Task: estimate the HSE06 result for Na4Ca2Ge2ICl11 [P1, #1] (middle dopant–dopant configuration).
Answer: theoretical largest Eg near the Fermi energy 4.626 eV, theoretical E_gap (HOMO-LUMO) 4.626 eV and binding energy Eb of the defect pair (negative for attraction) -0.034 eV

Q: What does r2SCANh give for a Ta-on-Zn substitution (site 2 of 8) in ZnS [P3m1, #156] (1-in-24 replacement)?
A: The theoretical largest Eg near the Fermi energy is 1.256 eV, the net spin magnetic moment per cell is 3 μB and the largest on-site spin moment is 1.367 μB.
In the lab, undoped ZnS (zinc-blende, F-43m) shows a band gap of 3.67 eV (298 K, direct, optical absorption).

Q: What does TM give for As substituting for Ge (site 3 of 5) in SnGe5Si8 [Imm2] (1 in 10)?
A: The theoretical largest Eg near the Fermi energy is 0.279 eV and the theoretical E_gap (HOMO-LUMO) is 0.000 eV.

Task: estimate the SOGGA result for a neutral vacancy on the P sublattice in BaGeP2 [I-42d, #122] (32 atoms per supercell).
Answer: theoretical largest Eg near the Fermi energy 0.393 eV and theoretical E_gap (HOMO-LUMO) 0.000 eV